[PET-OMat-S (machine-learned potential)] (010)-oriented TaNb₂CN₂ surface in Imm2, 8.8 Å thick layer: surface energy γ = 1.12 J m-2
[DFT (PBEsol)] (101̄0)-oriented hexagonal close-packed titanium surface, 5.0 Å thick layer: surface energy γ = 2.23 J m-2; vs experimental value: Ti (P63/mmc): mean surface energy 1.7 J/m²
[DFT (PBEsol)] orthorhombic NiGe in Pnma, (100) surface, 5.3 Å film: surface energy γ = 1.87 J m-2
[SevenNet-0 (machine-learned potential)] PbHfS3 in Pnma, (010) surface, 3.8 Å film: surface energy γ = 0.28 J m-2
[DFT-LDA] (112̄0)-oriented yttrium orthoaluminate surface in R3̄c, 7.9 Å thick layer (remark: doubtful: it includes the strain energy of another functional's geometry): surface energy γ = 1.82 J m-2
[MACE-MPA-0 (machine-learned potential)] TiAl2 in Cmmm, (010) surface, 6.0 Å film: surface energy γ = 1.67 J m-2
[DFT (PBEsol)] (100)-oriented ordered Ba₀.₅Sr₀.₅F₂ surface in P4/nmm, 8.4 Å thick layer: surface energy γ = 0.48 J m-2
[PET-OMAD-S (machine-learned potential)] (100)-oriented Ag₃Sn surface in Pmmn, 9.6 Å thick layer: surface energy γ = 0.77 J m-2
[DFT (PBEsol)] Pb5SSe4 in I4/mmm, (110) surface, 9.1 Å film (remark: doubtful): surface energy γ = 0.24 J m-2
[DFT (PBEsol)] (0001)-oriented ScAu₃ surface in P6₃/mmc, 7.2 Å thick layer (remark: doubtful: it includes the strain energy of another functional's geometry): surface energy γ = 1.31 J m-2
[SevenNet-l3i5 (machine-learned potential)] (112̄0)-oriented Si₂CGe surface in R3m, 5.1 Å thick layer: surface energy γ = 0.77 J m-2
[DFT-LDA] (112̄0)-oriented Mg₂PCl surface in P6̄m2, 9.0 Å thick layer (remark: doubtful: it includes the strain energy of another functional's geometry): surface energy γ = 0.23 J m-2
[MACE-MPA-0 (machine-learned potential)] Ru2Ir in Immm, (100) surface, 5.4 Å film: surface energy γ = 2.96 J m-2
[PET-OMat-S (machine-learned potential)] (010)-oriented ordered LiCl₀.₇₅Br₀.₂₅ surface in C2/m, 7.3 Å thick layer: surface energy γ = 0.24 J m-2
[DFT (PBE)] (112̄0)-oriented Co₃Ge₂ surface in P6̄m2, 7.8 Å thick layer (remark: doubtful: it includes the strain energy of another functional's geometry): surface energy γ = 1.39 J m-2
[DFT (PBEsol)] LiC in Immm, (010) surface, 12.1 Å film: surface energy γ = 0.94 J m-2
[DFT (PBE)] Ta2O5 in Cmmm, (110) surface, 11.1 Å film: surface energy γ = 0.58 J m-2
[r2SCAN meta-GGA] (112̄0)-oriented titanium aluminide surface in P6̄m2, 5.7 Å thick layer (remark: doubtful: it includes the strain energy of another functional's geometry): surface energy γ = 1.56 J m-2
[SCAN] (001)-oriented titania surface in Pnma, 9.0 Å thick layer (remark: doubtful: it includes the strain energy of another functional's geometry): surface energy γ = 0.86 J m-2; vs experimental value: TiO2 (rutile, P42/mnm): mean surface energy 2.2 J/m² (anhydrous surface)
[PBEsol+U] (0001)-oriented 1T-Li₂MnO₂ surface, 5.2 Å thick layer (remark: doubtful: it includes the strain energy of another functional's geometry): surface energy γ = 0.59 J m-2
[DFT (PBE)] VTaNbC3 in Imm2, (010) surface, 4.4 Å film: surface energy γ = 1.51 J m-2
[PET-OMAD-S+D3(BJ) (machine-learned potential)] (112̄0)-oriented In₂CTe surface in R3m, 6.0 Å thick layer: surface energy γ = 0.88 J m-2
[DFT (PBEsol)] (112̄0)-oriented InGaAsSb surface in P3m1, 4.4 Å thick layer (remark: doubtful: it includes the strain energy of another functional's geometry): surface energy γ = 0.44 J m-2
[DFT (PBEsol)] (100)-oriented Li₃AgCl₃Br surface in I4mm, 12.9 Å thick layer (remark: doubtful: it includes the strain energy of another functional's geometry): surface energy γ = 0.24 J m-2
[DFT (PBEsol)] (110)-oriented indium(III) antimonide surface, 11.5 Å thick layer: surface energy γ = 0.45 J m-2
[PET-OMat-S (machine-learned potential)] (110)-oriented gallium(III) phosphide surface, 11.6 Å thick layer: surface energy γ = 0.74 J m-2; vs experimental value: surface energy 0.94 J/m² ((110) face, fracture energy, fracture experiments)
[DFT-LDA] (001)-oriented C54 titanium digermanide surface, 8.7 Å thick layer (remark: doubtful: it includes the strain energy of another functional's geometry): surface energy γ = 1.94 J m-2
[PET-MAD-S 1.6 (machine-learned potential)] ZnSiP2 in R3m, (11-20) surface, 5.7 Å film: surface energy γ = 0.81 J m-2
[PBEsol+D3(BJ)] (0001)-oriented beta-germanium(IV) nitride surface, 4.7 Å thick layer (remark: doubtful: it includes the strain energy of another functional's geometry): surface energy γ = 2.41 J m-2
[RPBE] (101̄0)-oriented hafnium mononitride surface in P6₃/mmc, 8.1 Å thick layer (remark: doubtful: it includes the strain energy of another functional's geometry): surface energy γ = 2.07 J m-2
[r2SCAN meta-GGA] (112̄0)-oriented Re₃N surface in P6̄m2, 5.6 Å thick layer: surface energy γ = 3.78 J m-2
[r2SCAN+rVV10] (110)-oriented RuCoNiGe₆ surface in Imm2, 13.1 Å thick layer (remark: doubtful: it includes the strain energy of another functional's geometry): surface energy γ = 1.10 J m-2